First-principles data

Formula; Symmetry; System; Method; Conduction band minimum below the vacuum level [eV]
thallium iodide TlI₃; Pnma, orthorhombic; (001) surface, film thickness 9.6 Å; WC; 4.2
magnesium cadmium sulfide MgCdS₂; Pna2₁, orthorhombic; (100) surface, film thickness 7.1 Å; LDA; 4.2
NaAlSe2; C2/c; (010) surface, 8.8 Å film; MS1; 2.6
VSe₂H; R3m, rhombohedral; sheet, thickness of 3 layers; r2SCAN+D3(BJ); 4.5
(100) Rb₂HgGeSe₄ surface; I4̄, tetragonal; film thickness 11.6 Å; HSE06; 3.6
(112̄0) Cd₄ZnSe₂Te₃ surface; R3m, rhombohedral; film thickness 4.4 Å; PBEsol; 3.5
ZnMoN2; P63mc; (11-20) surface, 4.3 Å film; PBEsol; 4.7
tungsten molybdenum selenide WMo₂Se₆; -; point defect Se_Mo⁰ (site 1 of 2) in a sheet, 27-atom supercell; HSE06; 4.7
Ba2PI; R-3m; (11-20) surface, 11.7 Å film; r2SCAN; 1.8
(100) Li₂AgAsS₄ surface; I4̄2m, tetragonal; film thickness 11.1 Å; GAM; 4.5
CuPt-ordered In2PAs; R3m; (11-20) surface, 8.5 Å film; HSE06@PBE; 3.8
cesium cerium chloride Cs₂CeCl₆; Fm3̄m, cubic; (111) surface, film thickness 6.1 Å; HISS; 4.5